Calculations on a Ge dangling bond (backed by two Ge and one O) near the interface of Al2O3 on Ge(001) (0.9 Å into the Ge from interface 1, the upper (001) face of Ge against Al2O3, total charge 0, reaction: Ge• + HF → Ge-F + H) with LC-ωPBE (remark: one path at one site in one model; the released atom ends up bonded, not free; not checked against measurements) yield a transition-state energy relative to the isolated neutral dangling bond and gas-phase HF of 0.70 eV.
With HISS, we obtain for a dangling bond of O3≡Ge• type near the Ge(001)/GeO₂ interface (3.7 Å into the amorphous GeO2 from interface 2, total charge 0, reaction: Ge• + HF → Ge-F + H) (remark: one path at one site in one model; the path isn't fully converged; not checked against measurements) a transition-state energy relative to the isolated neutral dangling bond and gas-phase HF of 1.50 eV.
With RPBE, we obtain for a Ge dangling bond, two Ge and one Si backbonds, near the SiO₂/Si₀.₂₅Ge₀.₇₅(001) interface with relaxed Si₀.₂₅Ge₀.₇₅ (0.5 Å into the Si0.25Ge0.75 from interface 2, total charge 0, reaction: Ge• + HF → Ge-F + H) (remark: one path at one site in one model; a route with other bond changes is lower; not checked against measurements) a transition-state energy relative to the isolated neutral dangling bond and gas-phase HF of 1.92 eV.